Computed values

According to harmonic transition-state theory on optB88-vdW//rev-vdW-DF2, the surface reaction Al(CH3)3* + TiI4* → Al(CH3)3I* + TiI3* on the Al-terminated γ-TiAl(110) surface (remark: the same calculation in rev-vdW-DF2 missed its lab check on barriers; the saddle is only one stage's, and another may be higher; DFT didn't follow the whole path) has a base-10 logarithm of the per-site reverse rate constant in s⁻¹ at 300 °C and unit coverages of 3.1.
At the harmonic transition-state theory on rev-vdW-DF2 level, the reaction CH3C(O)CC(CH2)O* + O* → CH3C(O)CC(CH)O* + OH* on Ir(211) (remark: this method missed its lab check on barriers) shows a log10 of the forward rate constant in s⁻¹ at 200 °C, per site at unit coverages of -2.2, a log10 of the forward rate constant in s⁻¹ at 300 °C, per site at unit coverages of 0.4, a log10 of the forward rate constant in s⁻¹ at 400 °C, per site at unit coverages of 2.2 and a base-10 logarithm of the per-site reverse rate constant in s⁻¹ at 300 °C and unit coverages of 0.3.
According to HISS + one-dimensional multiphonon theory with HSE06 coupling, gallium-site silver in indium gallium zinc oxide (P2/m) (cation-ordered structure, total magnetic moment 1 μB for q = -1 and 0 μB for q = -2) (remark: other routes probably dominate; depends on where the coupling is taken; such values missed their lab check badly, and real capture can be far faster) has a direct nonradiative multiphonon hole capture cross section at room temperature, initial charge state -2 of 7.4e-21 cm².
At the r2SCAN+rVV10 level, the reaction Si-O + HCl → Si-Cl + H-O of one molecule with one Si-O bond in amorphous SiO2 containing one OH for every six silicon atoms (simulated as Si36O75H6) (search over bonds of this kind, lowest result) (remark: this method missed its lab check on reaction energies; the glass is a bond-switching model) shows an overall reaction energy from the free gas molecule and guest-free glass to the product (negative if downhill) of -0.24 eV.
At the rev-vdW-DF2 level, CoCp2 adsorbed on bare W(110) (intact molecule, surface coverage 0.88 nm^-2) (remark: the same calculation in r2SCAN+rVV10 missed its lab check; partly dissociated, with a bond stretched by over 18%) shows a ΔE_ads (negative means binding) of -3.67 eV.
At the harmonic transition-state theory on RPBE//rev-vdW-DF2 level, the reaction Rh(acac)3* + H* → Rh(acac)2* + Hacac* on Rh(111) precovered with 5.1 H per nm² (1.57 nm² cell, Hacac: acetylacetone (enol), acac: acetylacetonate) (remark: the barrier may be too low, as DFT didn't follow the whole path; DFT didn't follow the whole path; may be too fast, as any rise to the separated fragments isn't counted) shows a log10 of the forward rate constant in s⁻¹ at 200 °C, per site at unit coverages of -1.1, a log10 of the forward rate constant in s⁻¹ at 300 °C, per site at unit coverages of 1.5 and a log10 of the forward rate constant in s⁻¹ at 400 °C, per site at unit coverages of 3.3.
According to HSE06-D3(BJ)//r2SCAN+rVV10, the etch step (*O)3Zr(OH) + HF(g) → (*O)3ZrF + H2O(g) (HF replacing OH; Zr in place of the reacting Si atom) on low-cristobalite SiO2(101) carrying 4.9 single silanol (≡Si–OH) sites per nm² (in-plane cell area of 1.63 nm²) (remark: not checked against measurements) has a ΣE(isolated products) − ΣE(isolated reactants) of -0.52 eV, a reaction energy from separated reactants to adsorbed products of -1.20 eV and a desorption energy of the gas-phase product of 0.69 eV.
According to ωB97M-V without VV10//ωB97X-D3(BJ), gaseous ScOF (name: fluorooxoscandium) has a μ of 6.53 D.
At the RPBE on rescaled r2SCAN geometries (VASP) level, Si substituting for Al at an intrinsic stacking fault (ISF) on (111) in aluminium (Fm-3m) (remark: not checked against measurements) shows an E_seg at the site nearest the fault plane, negative for binding of -0.035 eV.
According to ωB97M-V/C-PCM//B3LYP-D4, the transformation of Sn(OH)2(CH3)(OSn(OH)2(CH3)) into SnCl(OH)2(CH3) and Sn(OH)3(CH3) by reaction with HCl under aqueous conditions (1 M undissociated species in pure water, implicit solvent only) (remark: checked against only a few measurements) has a reaction free energy at 25 °C of -67.1 kJ/mol.
At the scalar-relativistic CCSD(T) level, a pair of neutral Ni and W atoms in vacuum (lowest-energy state found, zero impact parameter, as a function of c.m. collision energy) (remark: not checked against measurements; less sure, as one determinant describes the pair poorly) shows a minimum approach distance at an energy of 300 eV of 0.850 angstrom.
According to PBEsol, Cl substituting for Cu at the metastable form of the coincidence interface of Al-terminated θ-CuAl2(001) with N-terminated WC-type TaN(0001) (one impurity atom per 1.08 nm², near-coincidence match of 3:15 surface cells, in-plane rotation 15°, misfit accommodated by straining TaN 0.1% and -3.7%) (remark: not checked against measurements; an idealized interface, with no sites tried inside the TaN; the clean interface may be only metastable; a lower structure may exist; the solute relaxes over 1 Å off that site) has a solute segregation energy to the energetically preferred site from a substitutional site in bulk CuAl2 (negative if bound) of -2.72 eV.